Simulation summary

formula & space group & case & method & result & lab value \\
\hline
tetragonal GaN & No. 136 & - & HISS & calculated band gap by HISS 4.00 eV; calculated excess of the least direct gap over the band gap by HISS 0.00 eV & GaN (adamantine): band gap = 3.4 eV (300 K) \\
orthorhombic Ba$_2$HgB$_2$O$_6$ & No. 58 & (101) surface & r2SCAN & ionization energy 4.68 eV & - \\
monoclinic Be$_2$AcSmO$_5$ & No. 9 & - & r2SCAN & volume 11.5 Å³/atom & - \\
CaLa3In2 & P4/mmm & - & PBEsol & net moment 0.00 μB/atom & - \\
orthorhombic ordered Ga$_{0.5}$Al$_{0.5}$N & No. 33 & - & r2SCAN & energy of formation -1.14 eV/atom & - \\
orthorhombic Mg$_3$K$_2$Te$_4$ & No. 21 & - & DD-r²SCANH with spin-orbit coupling & excess of the least direct gap over the band gap by DD-r2SCANH 0.19 eV & - \\
Hf4TiAl3C7 & P3m1 & - & r2SCAN & lowest plasma frequency of any direction 0.60 eV; highest plasma frequency of any direction 3.52 eV; plasma frequency along a 3.52 eV; plasma frequency along b 3.52 eV; plasma frequency along c 0.60 eV; root-mean-square Fermi velocity 7.52 10⁵ m/s & - \\
Ni2Si & Pnma & - & r2SCAN & ratio of the second-greatest to the greatest of the three principal plasma energies 0.97; share of sunlight that a flat surface absorbs 44 %; transmittance of daylight through a film 10 nm thick 28 %; plasmonic quality −ε1/ε2 at 532 nm 0.07; reflectance at 532 nm 50 %; contrast of the reflectance between polarisations at 532 nm 6 points & - \\
hexagonal Ta$_4$TiB$_{10}$ & No. 191 & temperature: 300 & PET-MAD, anharmonic (SCPH), on a structure that the potential relaxed and DFT didn't & lowest static frequency in the superlattice at 300 K by SCPH in a learned potential 82 cm⁻¹; static frequency of the softest mode that doubles the cell at 300 K by SCPH in a learned potential 135 cm⁻¹; anharmonicity σ, with zero-point motion, at 300 K by SCPH in a learned potential 0.18; vibrational free energy at 300 K by SCPH in a learned potential 70.0 meV per atom; temperature from which it is stable by SCPH in a learned potential 0.0 K; anharmonicity σ, without zero-point motion, at 300 K by SCPH in a learned potential 0.14 & - \\
trigonal Al$_2$Mg$_3$Sb$_4$ & No. 164 & - & HSE06 & volume 28.3 Å³/atom & - \\
rhombohedral Sr$_3$N & No. 167 & - & r2SCAN & energy of formation -0.49 eV/atom & - \\
orthorhombic AlGe$_2$P & No. 25 & - & HSE06 & calculated band gap 0.73 eV & - \\